Computed values

Q: What does PBEsol give for Bi1 O8 Sb1 V2 (P2) ((100) biaxial strain, ε_∥ = +4.5%, ε_⊥ = 0)?
A: The average high-frequency dielectric constant is 4.460 and the n_∞ (orientational average) is 2.112.

Task: estimate the r²SCAN result for H4 I2 Rb2 S1 Se1 (Pmm2).
Answer: average high-frequency dielectric constant 2.580 and n_∞ (orientational average) 1.606

Q: What does r2SCAN+D3(BJ)-ATM give for Ca1 Mg1 Se3 Sr1 (C2/c)?
A: The average high-frequency dielectric constant is 5.270 and the n_∞ (orientational average) is 2.296.

Q: What does PBEsol give for MgSiPSb (Cc) (remark: doubtful)?
A: The average high-frequency dielectric constant is 11.61 and the n_∞ (orientational average) is 3.407.

Task: estimate the r2SCAN+D3(BJ)-ATM result for Ga1 P1 S2 Se2 (P1).
Answer: average high-frequency dielectric constant 5.771 and n_∞ (orientational average) 2.402

Task: estimate the SOGGA result for HgTl2PbBr4 (C2/m) (remark: doubtful).
Answer: average high-frequency dielectric constant 5.856 and n_∞ (orientational average) 2.420

Task: estimate the AM05 result for Ba1 F6 Ti1 (Fm-3m).
Answer: average high-frequency dielectric constant 2.046, n_∞ (orientational average) 1.430 and birefringence (n_e − n_o) 0.000

Q: What does PBEsol give for KScTe2 (R3m) (remark: doubtful)?
A: The average high-frequency dielectric constant is 8.566 and the n_∞ (orientational average) is 2.927.

Task: estimate the N12 result for As2 Ba3 H3 Mg3 Sb1 (R3).
Answer: average high-frequency dielectric constant 9.293, n_∞ (orientational average) 3.049 and birefringence (n_e − n_o) -0.211

Task: estimate the EV93 result for Sc2Ga3AlN6 (Cmmm) (remark: doubtful).
Answer: average high-frequency dielectric constant 8.432 and n_∞ (orientational average) 2.904

Q: What does r²SCAN give for Mg1 S1 Se1 Te2 Tl2 (P1) (remark: doubtful)?
A: The average high-frequency dielectric constant is 9.642 and the n_∞ (orientational average) is 3.105.

Q: What does PBEsol give for Ga1 In1 Se2 Te2 Zn1 (C2) (remark: doubtful)?
A: The average high-frequency dielectric constant is 9.939 and the n_∞ (orientational average) is 3.153.

Q: What does PBEsol give for Al1 Hg2 I4 In1 (P1) (remark: doubtful: differences from other cells or methods may come from unequal k-meshes, smearings or other settings)?
A: The average high-frequency dielectric constant is 6.747.

Task: estimate the r²SCAN result for Al4SnSiTe2 (I-4) (on the lattice of Al4SnSiSe2) (remark: doubtful).
Answer: average high-frequency dielectric constant 10.34 and n_∞ (orientational average) 3.215

Q: What does PBEsol give for B1 Mg3 N3 (P6_3/mmc) (remark: doubtful)?
A: The average high-frequency dielectric constant is 4.191 and the n_∞ (orientational average) is 2.047.

Task: estimate the PBEsol result for Cd2 Pb1 S2 Se1 (P1) (remark: doubtful).
Answer: average high-frequency dielectric constant 12.98 and n_∞ (orientational average) 3.603